We ran PBEsol on Mo migration along the fcc Rh Σ11 (113)[11̄0] symmetric tilt GB (remark: the same calculation in r2SCAN missed its lab check) and found that its segregation energy referenced to the solute's lowest-energy site in bulk Rh (negative values favor segregation) is -0.01 eV.
When the reaction Si2Cl6* → 2 SiCl3* on Co/Si-terminated CoSi(100) precovered with 0.6 iPr-dad per nm² (1.56 nm² cell, iPr-dad: 1,4-diisopropyl-1,4-diazabutadiene) is calculated with optB88-vdW//rev-vdW-DF2 (remark: the same calculation in rev-vdW-DF2 missed its lab check on clean surfaces' barriers; the saddle is mainly another motion than the bond's breaking; further bonds break past the saddle), the transition-state energy relative to the gas-phase reactant is -1.60 eV.
We ran HSE06 on r2SCAN geometries on an O atom (bonded to 2 In and 2 Zn; 3.76 Å from the defect) at interstitial H (charge +1; as a hydroxyl; nearest metals Zn at 2.4 Å, Zn at 2.5 Å, In at 2.6 Å, In at 2.7 Å and In at 2.7 Å) in indium zinc oxide (amorphous, 1 In per 3 Zn) (remark: such values missed their lab check; a learned potential made the glass) and found that its ¹⁷O NMR quadrupolar coupling parameter C_Q is 2.65 MHz.
We ran rev-vdW-DF2 on the MoSi₂(110) surface step SiFCH₃(a) → SiCH₃(a) + F(a) (tetragonal phase, Mo/Si-terminated) (remark: not checked against measurements) and found that its reaction energy with each species adsorbed separately is 0.07 eV.
We ran DD-RSH-CAM on a substitutional cobalt impurity at the yttrium site in yttrium aluminum garnet (Y₃Al₅O₁₂) (remark: the carriers may be the host's own; a charge may not be stable; a further charge may be stable; this method missed its lab check) and found that its maximum stable charge state is 2 e.
When Ti on La's site in hexagonal La2O3 in P-3m1 (net spin 1 μB at charge 0 and 0 μB at charge -1, in a metastable form at charge 0) is calculated with DD-r2SCAN (remark: the spin is unsure; a lower electronic state was found; the host also self-traps holes; such values missed their lab check), the Eem for hole capture at q = -1 (vertical, if radiative) is 3.95 eV.
When the transition state of the gas-phase ligand exchange Co(acac)2 + SiH(CH3)3 → CoH(acac) + Si(CH3)3(OC(CH3)(CHC(CH3)(O))) (quartet path; acac: acetylacetonate) is calculated with ωB97X-D3(BJ), the magnitude of the imaginary vibrational frequency is 102 cm-1, the internuclear distance R(Co–Si) of the additional bond between the two reactant fragments is 2.76 angstrom, the Co–Si Mayer BO (additional inter-reactant bond) is 0.24, the Hirshfeld charge of the first reactant fragment is 0.08 e and the spin density summed over the first reactant's atoms is 2.92.
We ran rev-vdW-DF2//r2SCAN+rVV10 on the reaction 1/2 S2(g) → S(surface) on initially bare Cu(100), after adsorbing 1.0 S per nm² (1.01 nm² cell) (remark: r2SCAN+rVV10 missed its lab check) and found that its mean ΔE_rxn from zero up to this coverage is -2.47 eV.